Calculated properties

r²SCAN+rVV10 run on Mo₃NbS₃Se₅ [Cm, monoclinic], neutral vacant S site (next to 3 Mo), 24 atoms per supercell finished: avg. 1NN radial relaxation around the defect (+ outward, − inward) = -0.010 Å, largest host-atom relaxation distance = 0.060 Å
DFT-r2SCAN run on AsGa₃NP [P3m1, trigonal], neutral vacant P site (site 1 of 2), 48 atoms per supercell finished: avg. 1NN radial relaxation around the defect (+ outward, − inward) = -0.170 Å, largest host-atom relaxation distance = 0.225 Å
DFT-r2SCAN run on Al₃CoIr₂ [P4/mmm, tetragonal], neutral vacant Ir site, 24 atoms per supercell finished: avg. 1NN radial relaxation around the defect (+ outward, − inward) = -0.027 Å, largest host-atom relaxation distance = 0.053 Å
DFT-r2SCAN run on Cl₂H₃Rb₅ [C2/m, monoclinic], neutral vacant Cl site, 30 atoms per supercell finished: avg. 1NN radial relaxation around the defect (+ outward, − inward) = 0.048 Å, largest host-atom relaxation distance = 0.054 Å
DFT-r2SCAN run on MoRh₉Ti₂ [P4/mmm, tetragonal], neutral vacant Ti site, 48 atoms per supercell finished: avg. 1NN radial relaxation around the defect (+ outward, − inward) = -0.015 Å, largest host-atom relaxation distance = 0.056 Å
DFT-r2SCAN run on As₂Nb₅P₄Ta [Cm, monoclinic], neutral vacant As site (site 1 of 2), 36 atoms per supercell finished: avg. 1NN radial relaxation around the defect (+ outward, − inward) = 0.004 Å, largest host-atom relaxation distance = 0.060 Å
DFT-r2SCAN run on Cs2SbOF5 [I4mm], neutral Cs vacancy, 36-atom cell finished: avg. 1NN radial relaxation around the defect (+ outward, − inward) = 0.144 Å, largest host-atom relaxation distance = 0.306 Å
DFT-r2SCAN run on ordered AlP₀.₂As₀.₄Sb₀.₄ [R3m, rhombohedral], neutral Sb-on-As antisite defect (site 1 of 2), 70 atoms per supercell finished: avg. 1NN radial relaxation around the defect (+ outward, − inward) = 0.148 Å, largest host-atom relaxation distance = 0.165 Å
DFT-r2SCAN run on AgBr₂GaI₂ [P1, triclinic], neutral vacant Ag site, 30 atoms per supercell finished: avg. 1NN radial relaxation around the defect (+ outward, − inward) = -0.099 Å, largest host-atom relaxation distance = 0.332 Å
r²SCAN+D3(BJ) run on Pt₃S₂Se₃Te [P3m1, trigonal], neutral vacant Pt site (next to 3 Se and 3 Te), 36 atoms per supercell finished: avg. 1NN radial relaxation around the defect (+ outward, − inward) = -0.024 Å, largest host-atom relaxation distance = 0.760 Å
DFT-r2SCAN run on BrHN₂Sr₄ [R3̄m, rhombohedral], neutral vacant Sr site (3-fold site), 32 atoms per supercell finished: avg. 1NN radial relaxation around the defect (+ outward, − inward) = 0.240 Å, largest host-atom relaxation distance = 0.241 Å
DFT-r2SCAN run on C₂Hf₂NTi [P3m1, trigonal], neutral C-on-N antisite defect, 24 atoms per supercell finished: avg. 1NN radial relaxation around the defect (+ outward, − inward) = -0.015 Å, largest host-atom relaxation distance = 0.022 Å
DFT-r2SCAN run on Al₆AuPd₅ [P2/m, monoclinic], neutral Au-on-Pd antisite defect (site 2 of 3), 24 atoms per supercell finished: avg. 1NN radial relaxation around the defect (+ outward, − inward) = 0.046 Å, largest host-atom relaxation distance = 0.066 Å
r²SCAN+rVV10 run on CoCNO₂H₅Cl₂ [C2/c, monoclinic], neutral vacant H site (site 2 of 3), 48 atoms per supercell finished: avg. 1NN radial relaxation around the defect (+ outward, − inward) = -0.037 Å, largest host-atom relaxation distance = 0.252 Å
DFT-r2SCAN run on Al₃AuZr₂ [R3̄m, rhombohedral], neutral vacant Au site, 48 atoms per supercell finished: avg. 1NN radial relaxation around the defect (+ outward, − inward) = -0.084 Å, largest host-atom relaxation distance = 0.102 Å
DFT-r2SCAN run on AgNa₂O₄P [I4̄2m, tetragonal], neutral vacant P site, 32 atoms per supercell (remark: doubtful: the result may have an error that comes from the set-up or the analysis) finished: avg. 1NN radial relaxation around the defect (+ outward, − inward) = -0.389 Å